Computed values

formula; space group; case; functional; result
HfNb2P; Cmcm; (010) surface, 9.8 Å film; DFT (PBEsol); γ_surf 2.49 J/m²
cubic Sr2PdAg(110); Fm-3m; slab thickness = 5.3 Å; HISS; calculated Eg 0.00 eV